* a-SiO₂ slab with 4.1 surface OH per nm², reaction O-H* + Mo(NtBu)2(NMe2)2 → O-Mo(NtBu)2(NMe2)* + HNMe2 (Mo(NtBu)2(NMe2)2 = bis(tert-butylimido)bis(dimethylamido)molybdenum) at a full inhibitor layer of acetic acid (bound by AcOH + OH* → C2H3O2* + H2O; 3.4 per nm²), less one molecule per cell,, 1.45 nm² slab cell, gas phase at 10 Pa: transition-state theory on ωB97M-V//r2SCAN+rVV10 (remark: not checked against measurements; an unconfirmed saddle; one patch of a glass that a learned potential made; the separated products may be too high; the slab has a lower form; with estimated vibrations) log10(r_net / s⁻¹) per site at 150 °C, competing reactions neglected 4.1, log10(r_net / s⁻¹) per site at 250 °C, competing reactions neglected 3.8, log10(r_net / s⁻¹) per site at 350 °C, competing reactions neglected 2.9
* amorphous Si3N4 with 4.3 NH2 and 4.3 NH per nm², reaction [C2H3O2]* + Hf(MeCp)2Me2 → Me* + [C2H3O2]Hf(MeCp)2Me (Hf(MeCp)2Me2 = dimethylbis(methylcyclopentadienyl)hafnium) at a full inhibitor layer of acetic acid (bound by AcOH + NH2* → C2H3O2* + NH3; 4.3 per nm²), 1.16 nm² cell, gas at 10 Pa: transition-state theory on HSE06-D3(BJ)//r2SCAN+rVV10 (remark: not checked against measurements; an unconfirmed saddle; its edge-sharing tetrahedra may be unusually reactive; one patch of a glass that a learned potential made; the slab has a lower form; with estimated vibrations) log10(r_net / s⁻¹) per site at 150 °C, competing reactions neglected -23.4, log10(r_net / s⁻¹) per site at 250 °C, competing reactions neglected -19.5, log10(r_net / s⁻¹) per site at 350 °C, competing reactions neglected -16.9